Computed values

Q: What does DFT-HSE06 give for K2SnBr6 (I4/m)?
A: The enthalpy of formation is -1.34 eV per atom.
As measured, K2SnBr6 (phase not stated) has a formation enthalpy of -1218 kJ/mol (298 K).

Q: What does DFT-PBEsol give for CsKMg2BiSb (Aem2)?
A: The enthalpy of formation is -0.54 eV per atom.

Task: estimate the DFT-r2SCAN result for Na2ScSe4Ti (#10).
Answer: enthalpy of formation -1.61 eV per atom

Q: What does SevenNet-0 (machine-learned potential) give for O6ScSr2Ta (#123)?
A: The enthalpy of formation is -3.19 eV per atom.

Task: estimate the SevenNet-0 (machine-learned potential) result for Ag8In2Sb (#12).
Answer: enthalpy of formation 0.03 eV per atom

Q: What does rMS-RPBEl give for AgAl4CuNiPt (#47) (remark: doubtful: it includes the strain energy of another functional's geometry)?
A: The enthalpy of formation is -0.51 eV per atom.

Q: What does DFT-r2SCAN give for Sb2SeTe2 (#71)?
A: The enthalpy of formation is -0.11 eV per atom.

Q: What does DFT-PBEsol give for Fe2In (#164)?
A: The enthalpy of formation is 0.20 eV per atom.

Q: What does DFT-r2SCAN give for AlCo2SbTa2 (#122)?
A: The enthalpy of formation is -0.36 eV per atom.

Task: estimate the DFT-r2SCAN result for AsAuCu2Se4 (#111).
Answer: enthalpy of formation 0.05 eV per atom

Q: What does DFT-PBEsol give for As7B3Ga4 (#160)?
A: The enthalpy of formation is 0.02 eV per atom.

Q: What does optB86b-vdW give for Ga3La2Pd4Si (#115) (remark: doubtful: it includes the strain energy of another functional's geometry)?
A: The enthalpy of formation is -0.84 eV per atom.

Q: What does DFT (LDA) give for InNb2Rh2 (#139)?
A: The enthalpy of formation is -0.35 eV per atom.

Q: What does DFT-HSE06 give for Ga2Al2BAs5 (R3m) (remark: doubtful: it includes the strain energy of another functional's geometry)?
A: The enthalpy of formation is -0.33 eV per atom.

Q: What does DFT-PBEsol give for Mn3SeTe3Zn (#156)?
A: The enthalpy of formation is -0.07 eV per atom.

Task: estimate the PET-OMAD-S (machine-learned potential) result for Hg3Mg2Si4Sr2Zn (#1) (remark: doubtful).
Answer: enthalpy of formation -0.24 eV per atom

Q: What does OFR2 give for As2CaCu4 (#136) (remark: doubtful: it includes the strain energy of another functional's geometry)?
A: The enthalpy of formation is -0.39 eV per atom.

Task: estimate the vdW-DF-C09 result for La2Rh (#166) (remark: doubtful: it includes the strain energy of another functional's geometry).
Answer: enthalpy of formation -0.46 eV per atom

Task: estimate the DFT-PBEsol result for Ag3Cu4Ni (#10).
Answer: enthalpy of formation 0.14 eV per atom

Task: estimate the DFT-PBEsol result for CuTa2W2 (#139).
Answer: enthalpy of formation 0.06 eV per atom

Q: What does rev-vdW-DF2 give for Ge4SSe4Sn (#160)?
A: The enthalpy of formation is -0.31 eV per atom.

Task: estimate the PET-OMat-S (machine-learned potential) result for Ga4Hg3Sr2Zn (#115).
Answer: enthalpy of formation -0.32 eV per atom

Q: What does PET-OMAD-S (machine-learned potential) give for Nb5Ta (#189)?
A: The enthalpy of formation is 0.31 eV per atom.

Q: What does DFT-HSE06 give for Al2CdNi3 (#123) (remark: doubtful: it includes the strain energy of another functional's geometry)?
A: The enthalpy of formation is -0.51 eV per atom.

Q: What does DFT-HSE06 give for AlNb2Ru4Ti (#166)?
A: The enthalpy of formation is -0.81 eV per atom.

Q: What does DFT-HSE06 give for Cd2Zn4SeTe5 (P3m1)?
A: The enthalpy of formation is -0.61 eV per atom.

Q: What does DFT (LDA) give for Zn4NiAuGa2 (P4/mmm) (remark: doubtful: it includes the strain energy of another functional's geometry)?
A: The enthalpy of formation is -0.05 eV per atom.

Task: estimate the SG4 result for In8W (#139).
Answer: enthalpy of formation 0.31 eV per atom

Q: What does RPA@r2SCAN give for B3GaN2P2 (#6) (remark: doubtful: it includes the strain energy of another functional's geometry)?
A: The enthalpy of formation is -0.18 eV per atom.

Q: What does DFT-PBEsol give for HgMg5Se4Te2 (P3m1)?
A: The enthalpy of formation is -0.91 eV per atom.

Task: estimate the RPA@r2SCAN result for NaSScSe (#160) (remark: doubtful: it includes the strain energy of another functional's geometry).
Answer: enthalpy of formation -1.96 eV per atom

Task: estimate the SevenNet-l3i5 (machine-learned potential) result for CuEr2O4 (#139).
Answer: enthalpy of formation -2.71 eV per atom